{"compound": "PtY5Se4", "space_group": "I4/mmm, no. 139", "method": "PET-OMat-S (machine-learned potential)", "bulk modulus [GPa]": 76}